Computed values

compound; space group; theory; shear modulus [GPa]; Young's modulus [GPa]
In₅Sb₃S₃; Pmm2, No. 25; r2SCAN+rVV10; 12; 31
RaTaSe₃; P6₃/mmc, No. 194; r2SCAN+rVV10; 20; 53
La₄MnOS₆; P6₃mc, No. 186; DFT-r2SCAN; 30; 79
YRuO3; Pnma; DFT-r2SCAN; 78; 208
MoZn₇; Fm-3m, No. 225; DFT-r2SCAN; 52; 135
Ag₇Sn; P-6m2, No. 187; DFT-PBEsol; 32; 87
cubic Laves phase HfV₂; -; DFT-PBEsol; 3; 10
KC₃O₅N₄H; P-1, No. 2; r2SCAN+rVV10; 11; 28
Sc5AsS4; Immm; DFT-r2SCAN; 61; 153
AgSbTe; Pnma, No. 62; DFT-r2SCAN; 11; 29
Pb₇SnTe₈; Fm-3m, No. 225; r2SCAN+rVV10; 28; 70
Gd₂Cu₂Sn; P4/mbm, No. 127; DFT-r2SCAN; 38; 99
Mg₅Rh₂; P6₃/mmc, No. 194; DFT-PBEsol; 34; 89
BaAgSF; P4/nmm; r2SCAN+rVV10; 28; 74
Ba₂Cu₃VS₆; C2/c, No. 15; r2SCAN+rVV10; 20; 53
ordered AgGaTe₁.₅Se₀.₅; C2, No. 5; r2SCAN+rVV10; 17; 46
AgAlSnSe₄; I-4, No. 82; DFT-r2SCAN; 15; 40
Mn₂V₃O₈; P6₃mc, No. 186; r2SCAN+rVV10; 52; 141
MoRh₂; Pnma, No. 62; DFT-r2SCAN; 143; 368
Ba₃Au₄Ge₄; Immm, No. 71; DFT-r2SCAN; 26; 68
Ca₂MnSnO₆; P2₁/c, No. 14; r2SCAN+U; 98; 248
Pd₂Tl; Pnma, No. 62; DFT-r2SCAN; 29; 82
Cd₄GeSe₆; Cc, No. 9; r2SCAN+rVV10; 18; 46
Tl4Nb2O7; P-3m1; DFT-r2SCAN; 14; 36
LaRh₃P; P4mm, No. 99; DFT-r2SCAN; 53; 142
Y3AlN2; P63/mmc; DFT-r2SCAN; 74; 181
Ti₂TaGe₂; P4/mbm, No. 127; DFT-r2SCAN; 98; 244
Sc6C3Se2; C2/m; DFT (LDA); 71; 173
Pr₂Tb₃Ga₄; Pnma, No. 62; r2SCAN+rVV10; 32; 82
c-Na₃PSe₄; -; r2SCAN+rVV10; 7; 20
Bi3AsTe6; R3m; r2SCAN+D4; 18; 44
skutterudite CoAs₃; -; DFT-r2SCAN; 97; 231